Crystal, System, Method, Remark, "ΦBn(P↑) − ΦBn(P↓), averaged over both interfaces [eV]", Energy difference between the two polarisation directions (upward minus downward) [J m⁻²]
a shorted capacitor of polar (Pca21) Hf0.5Zr0.5O2 (001) between Mo(110) electrodes, "8 cation planes thick, ordered alloy, bcc Mo strained to fit the film, abrupt single-domain model, polarization counted from cubic fluorite, with W in place of all the outermost cations and 1 O added for each outermost cation at its top interface", PBEsol on r2SCAN+rVV10 geometries, not checked against measurements, -0.29, -0.44